DFT results

Calculations on the neon–iron neutral-atom pair in isolation (lowest electronic state found, relative to the separated-atom limit) with scalar-relativistic LDA (remark: not checked against measurements) yield an interaction energy (0.45 Å apart) of 714.9 eV, an interaction energy (0.5 Å apart) of 510.3 eV, an interaction energy (0.6 Å apart) of 279.0 eV, an interaction energy (0.7 Å apart) of 166.2 eV, an interaction energy (0.8 Å apart) of 104.3 eV and an interaction energy (0.9 Å apart) of 65.99 eV.
With dielectric-dependent range-separated hybrid r2SCAN, we obtain for an adatom of N on the S face on free-standing monolayer MoSSe (Janus 2H) a most stable charge with Fermi level in mid gap of 0.00 e, a highest stable charge of 1 e and a lowest stable charge of -1 e.